low quartz (SiO<sub>2</sub>), C substitutional on O complexed with a P substitutional on Si, charge 0, spin 1/2, about C1 symmetry, nucleus: O with 2 Si at 1.60 to 1.62 Å, 2.77 Å from the atom with the most spin by DD-PBE0 on HSE06 geometries → isotropic ¹⁷O hyperfine coupling a -1.88 MHz, axial ¹⁷O hyperfine coupling b (A∥ = a + 2b) -0.88 MHz, quadrupole coupling eQVzz/h of ¹⁷O -5.39 MHz, net spin on the atom (in its Voronoi cell) 0.004 electrons